[r²SCAN+U] Mn₈La₇CaO₂₄ (Pm3̄m): ΔE_f = -2.92 eV/atom
[r²SCAN+U] double perovskite UCoSr₂O₆: valence-band separation E_v1 − E_v2 within the VBM spin channel = 0.10 eV
[r2SCAN] CsPb(HF2)3 (R-3): effective mass of holes in the a–b plane = 8.5 m₀, hole effective mass along the c axis = 13 m₀
[r2SCAN] TcK₅O₄Cl₂ (Amm2): m_e* = 4.00 m₀
[r2SCAN] Co3RuSb8 (P2/m): total DOS at the Fermi energy calculated with SOC = 0.21 per eV per atom
[r²SCAN shifted to the HSE06 gap] α-Tb₂S₃ (remark: 4f levels left out): calculated energy difference ΔE (absorption onset minus band gap) = 0.60 eV, direct absorption onset at α = 10 μm⁻¹ = 3.16 eV, linear absorption coefficient (direct transitions, 589 nm) = 1.1 per μm, ideal solar cell efficiency for a 0.5 μm thick absorber with direct absorption only = 12.7 %
[r2SCAN] Zn₄Cu₂Pt (I4/mmm): total DOS at the Fermi energy calculated with SOC = 0.25 per eV per atom, SOC-corrected cohesive energy = 2.91 eV/atom
[r2SCAN] LaY2Pd9 (P4/mmm): electron occupation of the 5d subshell per lanthanum atom = 2.2, DOS-weighted average of E − E_F over occupied La 5d states = -2.95 eV, electron occupation of the 4f subshell per lanthanum atom = 0.3, DOS-weighted average of E − E_F over occupied La 4f states = -2.42 eV, electron occupation of the 4d subshell per yttrium atom = 1.9, DOS-weighted average of E − E_F over occupied Y 4d states = -2.78 eV
[r2SCAN] Mn₄Ta₃Hf (P4/mmm): absorption cross section per unit volume of a small sphere in water from 400 to 700 nm = 7.0 μm²/μm³, absorption cross section per unit volume of a small sphere in water from 700 to 1350 nm = 3.4 μm²/μm³
[r2SCAN] Ga₂Sc₂La₂O (I4/mmm): main component V_zz of the EFG tensor at La = 4.59 ×10²¹ V/m², EFG asymmetry parameter η at the La site = 0.00, La NQCC (absolute value) = 22.8 MHz, maximum lanthanum nuclear quadrupole resonance (NQR) frequency = 4.89 MHz, main component V_zz of the EFG tensor at Sc = -1.59 ×10²¹ V/m², EFG asymmetry parameter η at the Sc site = 0.43
[r²SCAN+rVV10 shifted to the HSE06 gap] Ba2SeS (R3m): long-wavelength refractive index = 2.16, clamped-ion dielectric permittivity ε(∞) = 4.67, n at 589 nm = 2.27, static electronic birefringence = 0.062, birefringence at 589 nm = 0.083, constringence = 13
[r²SCAN+rVV10] NbPo₂ (R3m): niobium 4d density of states at the Fermi energy per eV per niobium atom = 0.42, polonium 6p density of states at the Fermi energy per eV per polonium atom = 0.093